Compound & System & Method & D(E) averaged from about 0.4 eV below to about 0.4 eV above E$_F$ [states/eV per atom] \\
\hline
S$_4$Se$_4$SnTiW$_2$ & atomically thin sheet & GFN1-xTB (tight binding) & 0.463 \\